Simulation summary

SiICH₂CHCH₂* dissociation to SiCH₂CHCH₂* + I* on Si-terminated IrSi(011) (cell axes ordered b < a < c) by rev-vdW-DF2 (remark: not checked against measurements) => reaction energy for separately adsorbed reactants and products 0.09 eV